DFT results

Within HSE06 on r2SCAN geometries, an O atom (bonded to 2 In and 1 Ga; to 2 In and 2 Ga without the defect; 3.13 Å from the defect) at interstitial H (charge -1; as H on metal; nearest metals Ga at 1.7 Å, Ga at 1.8 Å, Ga at 2.3 Å, Ga at 2.8 Å and In at 3.3 Å) in amorphous indium-gallium oxide (1:5 In:Ga) (remark: such values missed their lab check; a learned potential made the glass; usually not the lowest form at this charge) is found to have a quadrupole coupling C_Q of ¹⁷O of 4.47 MHz. As1 Ti1 (P6_3/mmc, No. 194) (r2SCAN structure) was studied in r2SCAN meta-GGA, where its ballistic conductance per area (across the (0001) plane) equals 0.254 ×10¹⁵ S/m², its ballistic conductance per area (across the (10-10) plane) equals 0.334 ×10¹⁵ S/m², its ballistic conductance per area (across the (11-20) plane) equals 0.343 ×10¹⁵ S/m² and its ballistic conductance per area (across the (10-11) plane) equals 0.331 ×10¹⁵ S/m². Within rev-vdW-DF2, the surface reaction CF3C(O)O_ads → CF3_ads + CO2_ads over Rh(111) is found to have a C-C distance in the transition state (breaking bond) of 2.04 Å, a magnitude of the transition state's imaginary frequency (rigid slab) of 329 cm-1, a net Bader charge on the adsorbate in the transition state of -0.87 e and a zero-point correction to the forward barrier of -0.12 eV. Within rev-vdW-DF2//r2SCAN+rVV10, the reaction [C4H10O3P]* + Ru(PhEt)(Et-chd) → [C4H10O3P]Ru(PhEt)* + Et-chd (Ru(PhEt)(Et-chd) = (1-ethyl-1,4-cyclohexadiene)(ethylbenzene)ruthenium) at a full inhibitor layer of butylphosphonic acid (bound by BuPO3H2 → PC4H10O3* + ½ H2; 5.6 per nm²), less one molecule per cell, on pristine (100) surface of TiN (1.78 nm² cell) (remark: not checked against measurements; from a constrained structure, not a true saddle) is found to have a transition-state energy (relative to the separated reactants) of 5.56 eV. Si3Ge (P-4m2) with Sb on 3.12% of the Ge sites (3.8×10²⁰ cm⁻³) (ordered alloy, periodic array of neutral dopants, at the undoped r2SCAN lattice, no spin-orbit coupling) was studied in HSE06 on r2SCAN geometries (remark: this method missed its lab check), where its optical effective mass (undoped host with as many electrons in rigid bands) equals 0.422 m_e and its unscreened plasma energy (undoped host with as many electrons in rigid bands) equals 1.11 eV. A C atom (in C5H16NSi, which has no bond to the surface; bonded to 3 H and N; one of 2 alike) of reacted SiMe3(NMe2) (turned into C5H16NSi (with H from the slab, with no bond to the surface)) on (001)-oriented anatase TiO2 after surface hydroxylation (4.7 × 10¹⁴ terminal OH groups/cm²) (coverage 0.78 per nm²) was studied in r2SCAN+rVV10 (remark: the real surface's full reconstruction is left out; other products may be lower), where its bond length C-H equals 1.09 Å, its bond length C-N equals 1.49 Å and its height above the adsorbate-free surface's top heavy atom equals 2.1 Å. Within optB88-vdW//r2SCAN+rVV10, ethanol adsorbed on (3 NH2 + 1 NH3) per 4 top Al atoms on AlN(0001) (1.00 nm² cell) (remark: not checked against measurements; the polar slab has an unscreened field) is found to have a molecular adsorption energy (negative if bound) of -0.51 eV. Within r2SCAN meta-GGA, an In atom (neighbours O at 2.02, 2.03 and 2.06 Å; H at 1.79 Å; nearest metal Ga at 3.37 Å; 1.79 Å from the defect) at an O vacancy holding one H (charge +1; as H on metal; the missing O was bonded to 3 In; nearest metals In at 1.8 Å, In at 2.2 Å, In at 2.3 Å, In at 3.2 Å and In at 3.6 Å) in amorphous In-Ga-Zn-O (In:Ga:Zn = 10:1:1) (remark: such values missed their lab check, which had only other elements; a learned potential made the glass) is found to have a quadrupole coupling C_Q of ¹¹⁵In of 64 MHz and a field-gradient asymmetry η of 0.47.